Calculated properties

When a free-standing (001) film of 6 cation layers cut from polar orthorhombic (Pca21) ZrO2 (polar axis c, with 2 NH3 taken up on each face per 27 Å² cell, faces named by its polarization as cut) is calculated with one-shot HSE06 on r2SCAN+rVV10 orbitals and geometries (remark: not checked against measurements; the lowest empty level may be a vacuum state; the film left that phase as it relaxed, and what it became depends on the search; sensitive to the arrangement of H; the k-mesh can miss a band edge), the electron affinity (polarization's positive face) is 0.52 eV, the electron affinity (polarization's negative face) is 1.72 eV and the theoretical band gap (counting any surface states) is 4.00 eV.
When an unsupported 6-cation-layer Hf0.5Zr0.5O2 (100) slab cleaved from the antipolar Pbca phase (orientation given in the axes of a 10.0 × 5.2 × 5.1 Å cell, Hf planes alternating with Zr planes, 3 H2O per surface, in-plane cell area 27 Å²) is calculated with HSE06 on r2SCAN+rVV10 geometries (remark: not checked against measurements; some molecules are loosely bound and turn easily; sensitive to the arrangement of H; the k-mesh can miss a band edge), the electron affinity (from the bulk band edge, face with the higher vacuum level) is 3.08 eV and the electron affinity (from the bulk band edge, face with the lower vacuum level) is 1.68 eV.
When a slab model of the monoclinic HfO2 (001) surface (P21/c, free-standing, 6 cation layers) (bare surfaces) is calculated with one-shot HSE06 on r2SCAN+rVV10 orbitals and geometries (remark: not checked against measurements; the k-mesh can miss a band edge), the electron affinity (from the bulk band edge, mean of both faces) is 2.76 eV.
We ran one-shot HSE06 on r2SCAN+rVV10 orbitals and geometries on a free-standing rutile (P42/mnm) TiO2(110) slab with 4 cation layers ((2×1) cell, 2 H2O(ads)/38 Å² on each side) (remark: not checked against measurements; sensitive to the arrangement of H; one-shot gaps come out too wide in this compound; the k-mesh can miss a band edge) and found that its electron affinity (from the bulk band edge, mean of both faces) is 3.06 eV.